First-principles data

Task: estimate the HSE06 result for a neutral Mo monovacancy in orthorhombic ScMoB₂ (Amm2) (28 atoms per supercell, pure elements as reference) (remark: doubtful: it includes the strain energy of another functional's geometry).
Answer: defect formation enthalpy ΔHf 4.44 eV

Task: estimate the mTASK result for an Al substitutional on Ge in tetragonal Ge₂SiN₄ (I-42d) (25% Al doping).
Answer: net spin magnetic moment per cell 1 μB and highest spin magnetic moment among all atomic sites 0.128 μB

Q: What does PBEsol+DMFT give for a Ta substitutional on Co in Heusler TiCo₂Al (25% Ta doping)?
A: The max. long-lived d moment (PM state) is 0.299 μB and the highest instantaneous on-site magnetic moment of the d electrons is 1.610 μB.

Q: What does r2SCAN+D3(BJ)-ATM give for a Bi substitutional on Sn in orthorhombic Ag₂HgSnS₄ (Pmn2₁) (1 of 4 replaced)?
A: The net spin magnetic moment per cell is 0.979 μB and the highest spin magnetic moment among all atomic sites is 0.168 μB.

Task: estimate the r2SCAN result for a neutral Te antisite on the Ca site (site 1 of 2) in triclinic Ca₂AgTeO₆ (P1) (30-atom supercell).
Answer: N(E) within ~0.4 eV of EF 0.237 states/eV per atom

Q: What does HSE06+D3(BJ) give for a nanosheet of trigonal La₂PbI₂ (P-3m1) (1 ML) (remark: doubtful: it includes the strain energy of another functional's geometry)?
A: The formation energy is -1.43 eV/atom.

Task: estimate the r2SCAN result for the (001) surface plane of rock-salt tantalum monocarbide (Fm-3m) (d_slab = 11.1 Å).
Answer: mean distance to the closest neighbouring atom 2.183 Å, distance between the top and bottom atomic planes of the slab 9.081 Å and shortest interatomic distance d_min 2.104 Å

Q: What does HSE06 give for Ga6AlInAs7Sb (Cm)?
A: The ΔH_mix relative to Ga₆Al₂As₇Sb (Cm) and Ga₆In₂As₇Sb (Cm) is 2.748 meV atom⁻¹.

Q: What does r2SCAN give for the (110) surface of CaMg2Y3 (P4/mmm) (5.3 Å film)?
A: The surface energy is 0.85 J/m².

Q: What does r2SCAN give for the (101) surface plane of tetragonal Sc₅ZrIn₄ (P4/mmm) (d_slab = 9.7 Å)?
A: The surface energy is 1.39 J/m².

Task: estimate the PBEsol result for monoclinic OsSbTe (P2₁/c).
Answer: formation energy -0.09 eV/atom

Q: What does PBEsol give for the (11-20) surface plane of rhombohedral Nb₂AuC (R3m) (d_slab = 6.2 Å)?
A: The surface energy is 2.41 J/m².

Task: estimate the mTASK result for the (101) surface plane of tetragonal PdAg₄Zn₅ (P4/mmm) (d_slab = 9.1 Å).
Answer: N(E) within ~0.2 eV of EF 0.273 states/eV per atom

Task: estimate the PBEsol result for a B substitutional on C (next to 1 Si and 3 Ti) in trigonal Ti₂SiMoC₄ (P3m1) (1 of 16 replaced).
Answer: energy of substitution 1.98 eV

Task: estimate the r2SCAN+SOC result for the (110) surface plane of tetragonal SrMg₄ (I4/m) (d_slab = 10.2 Å).
Answer: N(E) within ~0.2 eV of EF 0.724 states/eV per atom

Q: What does r2SCAN give for a neutral Cs vacancy in CsTlIn2I4 (P2/m) (32-atom cell, from the pure elements)?
A: The defect formation enthalpy ΔHf is 3.20 eV.

Q: What does r2SCAN give for orthorhombic BeHg₃TeS₃ (Amm2)?
A: The effective mass of electrons is 0.06 m_0.

Q: What does r2SCAN+rVV10 give for trigonal Mn₂Ga₂Se₅ (P-3m1) (remark: not the ground state)?
A: The magnetic moment is 1.11 μB per atom.

Task: estimate the r2SCAN+rVV10 result for a Co substitutional on Si (4-fold site) in hexagonal Pt₂Si₃ (P6₃/mmc) (1 of 18 replaced).
Answer: N(E) within ~0.4 eV of EF 0.331 states/eV per atom

Task: estimate the HSE06 result for a neutral Pb monovacancy (site 1 of 3) in orthorhombic MgPb₃S₂Se₂ (Pmm2) (32 atoms per supercell, pure elements as reference) (remark: doubtful: it includes the strain energy of another functional's geometry).
Answer: defect formation enthalpy ΔHf 2.57 eV

Q: What does r2SCAN+D3(BJ)-ATM give for a B substitutional on S in monoclinic LaCu₂Bi₂S₂O₄ (C2/m) (1 of 8 replaced)?
A: The energy of substitution is 2.59 eV.

Task: estimate the HSEsol result for the (001) surface plane of tetragonal HfTaSi (I4/mmm) (d_slab = 7.2 Å) (remark: doubtful: it includes the strain energy of another functional's geometry).
Answer: surface energy 2.14 J/m²

Q: What does OFR2 give for a Rh substitutional on Ir (site 2 of 3) in orthorhombic W₂Ir₅Pt (Amm2) (1 of 20 replaced)?
A: The N(E) within ~0.4 eV of EF is 0.678 states/eV per atom.

Q: What does HSE12s give for the (110) surface of TiIrPdCu (F-43m) (4.3 Å film)?
A: The theoretical bandgap energy is 0.00 eV.

Q: What does PBEsol give for orthorhombic TaCuZn₂ (Cmmm)?
A: The compression modulus is 156 GPa.

Task: estimate the PBEsol result for triclinic BaVSn₂F₈ (P-1).
Answer: highest spin magnetic moment among all atomic sites 2.218 μB

Q: What does r2SCAN+rVV10 give for orthorhombic SrNi₄P₂ (Cmmm) (remark: doubtful: it includes the strain energy of another functional's geometry)?
A: The formation energy is -0.64 eV/atom.

Q: What does HSE06 give for tetragonal GaAl₄N₅ (I-4)?
A: The theoretical bandgap energy is 4.61 eV.

Q: What does HSE06 give for the (100) surface plane of orthorhombic HfTi₂O (Cmmm) (d_slab = 9.2 Å)?
A: The N(E) within ~0.2 eV of EF is 0.377 states/eV per atom.

Task: estimate the HSE06 result for a Fe substitutional on Si in orthorhombic Ag₂SiS₃ (Cmc2₁) (1 of 6 replaced) (remark: doubtful: it includes the strain energy of another functional's geometry).
Answer: energy of substitution 1.60 eV

Task: estimate the HSE06 result for a neutral Sn monovacancy (site 2 of 3) in monoclinic Sn₃Ge₇Si₆ (Cm) (32-atom supercell).
Answer: N(E) within ~0.4 eV of EF 0.130 states/eV per atom

Task: estimate the r2SCAN result for the (110) surface plane of cubic IrIn₂ (Fm-3m) (d_slab = 4.5 Å).
Answer: N(E) within ~0.2 eV of EF 0.575 states/eV per atom